Computed values

Hg3GeF6 (P2/m) was studied in rev-vdW-DF2, where its calculated density equals 7.06 g/cm³ and its formation energy with respect to competing phases equals 29 meV atom⁻¹. Experimentally, VNaO3 (β, metamunirite, Pnma) has a density of 2.877 g/cm³ (synthetic, specific gravity). VNaO₃ (R3m) was studied in r2SCAN meta-GGA, where its calculated density equals 3.73 g/cm³, its formation energy with respect to competing phases equals 73 meV atom⁻¹ and its cohesion energy equals 5.28 eV/atom. InKO (C2/m) was studied in r²SCAN+rVV10, where its calculated density equals 4.23 g/cm³, its formation energy with respect to competing phases equals 44 meV atom⁻¹ and its cohesion energy equals 3.43 eV/atom. Within r2SCAN meta-GGA, SnNi₃N (Pm-3m) is found to have a calculated density of 8.87 g/cm³, a formation energy with respect to competing phases of 103 meV atom⁻¹, a cohesion energy of 4.41 eV/atom and a density of states at the Fermi level of 0.73 per eV per atom. In the lab, WS2 (R3m) shows a density of 7.73 g/cm³ (3R). In the lab, WS2 (P63/mmc) shows a cohesive energy of 5.71 eV per atom (heats of formation). Within r²SCAN+rVV10, 3R-WS₂ (R3m) is found to have a calculated density of 7.58 g/cm³, a formation energy with respect to competing phases of -915 meV atom⁻¹ and a cohesion energy of 5.77 eV/atom. Within r²SCAN+rVV10, WSeBr4 (Cm) is found to have a calculated density of 5.40 g/cm³, a formation energy with respect to competing phases of 70 meV atom⁻¹ and a cohesion energy of 3.29 eV/atom. SnLiF₃ (R3m) was studied in rev-vdW-DF2, where its calculated density equals 4.51 g/cm³. Within r2SCAN meta-GGA, WB₂O₆ (Cm) is found to have a calculated density of 3.72 g/cm³, a formation energy with respect to competing phases of 46 meV atom⁻¹ and a cohesion energy of 6.55 eV/atom. CaWP2 (P63/mmc) was studied in r²SCAN+rVV10, where its calculated density equals 6.60 g/cm³, its formation energy with respect to competing phases equals 61 meV atom⁻¹, its cohesion energy equals 5.23 eV/atom and its density of states at the Fermi level equals 0.06 per eV per atom. Within DFT (PBEsol), BaAl2Si2 (I4/mmm) is found to have a calculated density of 3.86 g/cm³ and a density of states at the Fermi level of 0.23 per eV per atom. Within r²SCAN+rVV10, ordered CuGaTe₁.₅S₀.₅ (Fmm2) is found to have a calculated density of 5.77 g/cm³, a formation energy with respect to competing phases of 38 meV atom⁻¹ and a cohesion energy of 3.49 eV/atom. Within r²SCAN+U, Ruddlesden–Popper NiK₂F₄ is found to have a calculated density of 3.37 g/cm³ and a formation energy with respect to competing phases of -7 meV atom⁻¹. Bi₂SrO₆ (P-31m) was studied in r2SCAN meta-GGA, where its calculated density equals 6.92 g/cm³, its formation energy with respect to competing phases equals 21 meV atom⁻¹ and its cohesion energy equals 4.09 eV/atom. Within rev-vdW-DF2, Ga₂PHSe (P-3m1) is found to have a calculated density of 3.97 g/cm³. Ru₂NdB₂ (Fddd) was studied in r2SCAN meta-GGA, where its calculated density equals 8.26 g/cm³, its formation energy with respect to competing phases equals -61 meV atom⁻¹ and its density of states at the Fermi level equals 0.38 per eV per atom. Within r²SCAN+rVV10, LiAuS (Cmcm) is found to have a calculated density of 6.71 g/cm³, a formation energy with respect to competing phases of 74 meV atom⁻¹ and a cohesion energy of 3.56 eV/atom. Within r²SCAN+rVV10, LiPb2InSe4 (P2/m) is found to have a calculated density of 7.09 g/cm³, a cohesion energy of 3.43 eV/atom and a density of states at the Fermi level of 0.057 per eV per atom. CaBe2P2 (P-3m1) was studied in r²SCAN+rVV10, where its calculated density equals 2.50 g/cm³, its formation energy with respect to competing phases equals -125 meV atom⁻¹ and its cohesion energy equals 4.29 eV/atom. ZrCuBaRbO₄ (P4/nmm) was studied in r2SCAN meta-GGA, where its calculated density equals 5.31 g/cm³, its formation energy with respect to competing phases equals 71 meV atom⁻¹ and its cohesion energy equals 5.54 eV/atom. TiLi₂S₃ (C2/m) was studied in r²SCAN+D4, where its calculated density equals 2.70 g/cm³ and its formation energy with respect to competing phases equals -40 meV atom⁻¹. Within r2SCAN meta-GGA, TaBaO₃F (Cmc2₁) is found to have a calculated density of 7.07 g/cm³, a formation energy with respect to competing phases of 31 meV atom⁻¹ and a cohesion energy of 6.71 eV/atom. Within rev-vdW-DF2, SnThTe₄ (Cmc2₁) is found to have a calculated density of 6.77 g/cm³ and a formation energy with respect to competing phases of 43 meV atom⁻¹. Sn₂Rb₃Br₉ (P3m1) was studied in r²SCAN+rVV10, where its calculated density equals 4.16 g/cm³, its formation energy with respect to competing phases equals 31 meV atom⁻¹ and its cohesion energy equals 2.97 eV/atom. MgLa₂Si₂Te₂ (R3m) was studied in r2SCAN meta-GGA, where its calculated density equals 5.49 g/cm³, its formation energy with respect to competing phases equals 15 meV atom⁻¹, its cohesion energy equals 4.50 eV/atom and its density of states at the Fermi level equals 0.28 per eV per atom. Within r²SCAN+rVV10, GaO (Pbca) is found to have a calculated density of 5.04 g/cm³, a formation energy with respect to competing phases of -7 meV atom⁻¹ and a cohesion energy of 4.74 eV/atom. Within r2SCAN meta-GGA, GaZnCu₂ (Pnma) is found to have a calculated density of 8.50 g/cm³, a cohesion energy of 3.12 eV/atom and a density of states at the Fermi level of 0.228 per eV per atom. Experiment gives YB6 (Pm-3m) a density of 3.72 g/cm³ (288 K). Within r2SCAN meta-GGA, YB₆ (P4/mmm) is found to have a calculated density of 3.73 g/cm³ and a density of states at the Fermi level of 0.111 per eV per atom. In the lab, InAgS2 (chalcopyrite, I-42d) shows a density of 5 g/cm³ (low-temperature form). Within r2SCAN meta-GGA, InAgS₂ (R-3m) is found to have a calculated density of 5.97 g/cm³, a formation energy with respect to competing phases of 44 meV atom⁻¹ and a cohesion energy of 3.33 eV/atom. TaNi2 (I4/mmm) was studied in DFT (PBE), where its calculated density equals 12.45 g/cm³, its formation energy with respect to competing phases equals -3 meV atom⁻¹, its cohesion energy equals 6.23 eV/atom and its density of states at the Fermi level equals 0.44 per eV per atom. Pd₂TeSe₆ (R-3) was studied in DFT-LDA, where its calculated density equals 7.45 g/cm³ and its density of states at the Fermi level equals 0.49 per eV per atom. Within r2SCAN meta-GGA, Al2VO4(PO4) (P1) is found to have a calculated density of 2.51 g/cm³, a formation energy with respect to competing phases of 29 meV atom⁻¹ and a cohesion energy of 5.99 eV/atom. Within r2SCAN meta-GGA, ordered Ta₀.₅Nb₀.₅C (R3m) is found to have a calculated density of 10.86 g/cm³, a cohesion energy of 8.02 eV/atom and a density of states at the Fermi level of 0.065 per eV per atom.